compound  space group  case  method  remark  work function φ [eV]
Cr1 Nb5  Cmmm  (010) facet, 13.4 Å thick  HSE06  -  4.64
Ca3 Ga1 Zn2  P4/mmm  (110) facet, 5.1 Å thick  N12  -  2.57
In1 Pd2  C2/m  (110) facet, 7.4 Å thick  BEEF-vdW  -  4.52
Co1 Sb1 Sc4  C2/c  (010) facet, 12.2 Å thick  PBEsol  -  3.48
Ni3 Sr2  -  (100)-oriented film, t ≈ 8 Å, outermost Sr atoms replaced with Eu  HSE06  doubtful: the cells may be in different spin or electronic states, so their differences needn't come from the stated change  2.66
Ca1 Ga4 V2  I4/mmm  (101) facet, 12.1 Å thick  HISS  -  4.77
Ag3 Au1 In8  Pm-3m  (111) facet, 7.6 Å thick  PBEsol  -  4.00
Ag1 Al1 Zr1  P-6m2  (11-20) facet, 4.5 Å thick  r2SCAN  -  4.22